DFT results

Calculations on Ge5Si2C (P3m1) (+1.5% uniaxial strain along [11-20]) with PBEsol yield an electronic density of states near the Fermi level (within about 0.2 eV) of 0.087 states/eV per atom, an elastic strain energy of 1.670 meV/atom and an axial stress under uniaxial loading (tensile positive) of 1.875 GPa.
Calculations on ScNi4Al (Cmmm) with r2SCAN yield an electronic density of states near the Fermi level (within about 0.2 eV) of 0.556 states/eV per atom.